Formula, Symmetry, Case, Method, Remark, ΔE_sub [eV]
CuInTe2, I-42d, "Lu substituting for In, 1 in 8", r2SCAN+SOC, doubtful, -1.6